DFT results

crystal, space group, case, functional, remark, result
MgZnTeSe, R3m, temperature: 300, "Boltzmann equation in PET-MAD, on a structure that the potential relaxed and DFT didn't", -, "mean lattice thermal conductivity at 300 K by the Boltzmann equation in a learned potential 15.10 W/(m K); lattice thermal conductivity in its best direction at 300 K by the Boltzmann equation in a learned potential 16.32 W/(m K); lattice thermal conductivity in its worst direction at 300 K by the Boltzmann equation in a learned potential 12.67 W/(m K); ratio of the best direction's lattice thermal conductivity to the worst's at 300 K by the Boltzmann equation in a learned potential 1.29; mean lattice thermal conductivity with one isotope of each element at 300 K by the Boltzmann equation in a learned potential 15.96 W/(m K); mean width of the phonons, as a share of their frequency, at 300 K by the Boltzmann equation in a learned potential 0.77 %"
tetragonal Mg2ZnGa4, No. 139, (100)-oriented surface, r2SCAN meta-GGA, -, surface energy 0.8 J/m2
trigonal CuScSe2, No. 156, -, HSEsol, -, volume 20 Å³/atom
hexagonal BiTa3S6, No. 182, -, HSE06 hybrid DFT, with spin-orbit coupling, energy above competing phases 35 meV/atom
YAuTe2, P-421m, "temperature: 600, bands: hse06, carriers: holes, doping: 19", "strained cells' levels (r2SCAN, without spin-orbit coupling)", -, holes' deformation potential 1.7 eV
tetragonal LiAlS2, No. 122, temperature: 300, Boltzmann equation in the hybrid HSE06, -, "mean lattice thermal conductivity at 300 K by the Boltzmann equation in HSE06 20.70 W/(m K); lattice thermal conductivity in its worst direction at 300 K by the Boltzmann equation in HSE06 18.43 W/(m K); ratio of the best direction's lattice thermal conductivity to the worst's at 300 K by the Boltzmann equation in HSE06 1.37; mean width of the phonons, as a share of their frequency, at 300 K by the Boltzmann equation in HSE06 0.87 %; share of the lattice thermal conductivity that is tunnelling between modes at 300 K by the Boltzmann equation in HSE06 1.02 %"
rhombohedral CaGe2As2, No. 166, -, HSE06+D3, -, volume 21 Å³/atom
orthorhombic CsHgScSeS2, No. 63, -, HSEsol, -, formation energy -1.3 eV/atom
orthorhombic SrSmFeO4, No. 39, -, r2SCAN+U, 4f moments left out, magnetic moment 0.0 μB/atom
L12 Fe3Pt, Pm-3m, -, r2SCAN meta-GGA, -, density 11.46 g/cm³; energy above competing phases 52 meV/atom; cohesive energy 5.07 eV/atom; states at Fermi level 0.93 per eV per atom
NbMnFeCo, F-43m, -, r2SCAN meta-GGA, -, bulk modulus 191 GPa
orthorhombic MgBeS2, No. 33, temperature: 300, HSE06 hybrid DFT, -, lattice thermal conductivity in its best direction at 300 K by the Boltzmann equation in HSE06 21.02 W/(m K); mean lattice thermal conductivity with one isotope of each element at 300 K by the Boltzmann equation in HSE06 19.75 W/(m K); share of the heat-carrying phonons' scattering that is by four-phonon collisions at 300 K by the Boltzmann equation in HSE06 6.0 %; free path beyond which half of the heat is carried at 300 K by the Boltzmann equation in HSE06 123.3 nm; lattice thermal conductivity along a at 300 K by the Boltzmann equation in HSE06 18.31 W/(m K); lattice thermal conductivity along b at 300 K by the Boltzmann equation in HSE06 21.02 W/(m K)